Calculated properties

Within r2SCAN, SrGdPt2 (No. 59) is found to have a mean atomic volume of 24.6 A^3/atom.